First-principles data

1. baddeleyite-type HfO2, complex formed by a Cu interstitial defect and a Sn substitutional on Hf, charge +2, spin 1/2, about C1 symmetry, nucleus: Cu with 4 O at 1.90 to 1.93 Å, 1 Sn at 2.53 Å and 1 Hf at 2.56 Å, part of the defect and with the most spin: HSE06 (remark: transition-metal guests' couplings missed their lab check; the orbital term is left out, and may be large) axial ⁶³Cu hyperfine coupling b (A∥ = a + 2b) -261 MHz